* Sc4GaSeS2 in P2/m: DFT (r2SCAN) ΔHf -1.69 eV/atom
* tetragonal LiSr2AuO4 in #123: RPA@r2SCAN (remark: doubtful: it includes the strain energy of another functional's geometry) ΔHf -2.08 eV/atom